DFT results

r2SCAN+rVV10 predicts that C₁₂H₁₄N₄ in #2 has a bulk modulus K of 20 GPa.
DFT (r2SCAN) predicts that Zn₂InPN₄ in #31 has a bulk modulus K of 180 GPa.
DFT (r2SCAN) gives BaPd₂InGe in #129 a bulk modulus K of 76 GPa.
DFT (r2SCAN) predicts that Sc₅Ga₄ in #12 has a bulk modulus K of 79 GPa.
DFT (r2SCAN) predicts that BaPt2ZnSn in I-4m2 has a bulk modulus K of 87 GPa.
DFT (r2SCAN) gives Pt₇InSi₂ in #139 a bulk modulus K of 223 GPa.
DFT (r2SCAN) predicts that Sr₂GaIrO₆ in #14 has a bulk modulus K of 177 GPa.
DFT (r2SCAN) predicts that Cu₂GeTeSe₂ in #44 has a bulk modulus K of 63 GPa.